DFT results

According to RPBE + dilute-defect thermodynamics, CoSi (space group P213) (0.2 at.% excess Co) (remark: the same calculation in r2SCAN missed its lab check on diffusion in compounds) has a Q_eff (E_f + E_m) for diffusion via Co vacancies at 300 °C of 4.76 eV, a Q_eff (E_f + E_m) for diffusion via Si vacancies at 300 °C of 1.89 eV, an effective activation energy for diffusion via the Co antisite-vacancy pair at 300 °C (formation + migration) of 1.85 eV, an effective activation energy for diffusion via the Si antisite-vacancy pair at 300 °C (formation + migration) of 9.48 eV, an Arrhenius activation energy of diffusion by Co interstitials at 300 °C, including defect formation and migration of 4.71 eV and an Arrhenius activation energy of diffusion by Si interstitials at 300 °C, including defect formation and migration of 7.08 eV.